Calculated properties

| Compound | Symmetry | System | Functional | Remark | Result |
|---|---|---|---|---|---|
| SnCdPb<sub>2</sub>Se<sub>2</sub>S<sub>2</sub> | Pm | (100) plane strained biaxially by -1.6% | DFT (r2SCAN) | - | strain energy per atom 3.279 meV per atom; average in-plane stress (σ<sub>xx</sub> + σ<sub>yy</sub>)/2 (tensile > 0) -1.281 GPa |
| Al<sub>4</sub>CoRu<sub>3</sub> | I4/mmm | (110) plane strained biaxially by +1% | MACE-MPA-0 (machine-learned potential) | - | strain energy per atom 3.151 meV per atom; average in-plane stress (σ<sub>xx</sub> + σ<sub>yy</sub>)/2 (tensile > 0) 3.809 GPa |
| U3O8 | Cmmm | +2.25% biaxial strain in the (010) plane | CHGNet 0.3.0 (machine-learned potential) | - | strain energy per atom 12.98 meV per atom; average in-plane stress (σ<sub>xx</sub> + σ<sub>yy</sub>)/2 (tensile > 0) 6.333 GPa |
| ordered SnSe<sub>0.5</sub>Te<sub>0.5</sub> | - | 2D slab, both in-plane lattice constants changed by -2.4% | DFT (r2SCAN) | - | strain energy per atom 10.32 meV per atom; average in-plane stress (tensile positive) -2.908 N/m |
| In<sub>3</sub>Ga<sub>4</sub>P<sub>5</sub>As<sub>2</sub> | R3m | (0001) plane strained biaxially by +1.5% | PET-MAD-S 1.6 (machine-learned potential) | - | strain energy per atom 4.640 meV per atom; average in-plane stress (σ<sub>xx</sub> + σ<sub>yy</sub>)/2 (tensile > 0) 2.085 GPa |
| Ga<sub>2</sub>In | I4/mmm | (001) plane strained biaxially by +3% | r²SCAN+SOC | doubtful: the k-mesh, or the interpolation on it, may be too coarse | strain energy per atom 11.07 meV per atom; average in-plane stress (σ<sub>xx</sub> + σ<sub>yy</sub>)/2 (tensile > 0) 1.940 GPa |
| ordered Hf<sub>0.5</sub>Zr<sub>0.5</sub>Si<sub>2</sub>C<sub>3</sub> | Cm | (001) plane strained biaxially by +2% | SevenNet-l3i5 (machine-learned potential) | - | strain energy per atom 9.953 meV per atom; average in-plane stress (σ<sub>xx</sub> + σ<sub>yy</sub>)/2 (tensile > 0) 6.491 GPa |
| BiIn<sub>5</sub>Ag<sub>2</sub>Ni<sub>2</sub> | P3m1 | (0001) plane strained biaxially by -3% | SevenNet-0 (machine-learned potential) | - | strain energy per atom 8.582 meV per atom; average in-plane stress (σ<sub>xx</sub> + σ<sub>yy</sub>)/2 (tensile > 0) -2.145 GPa |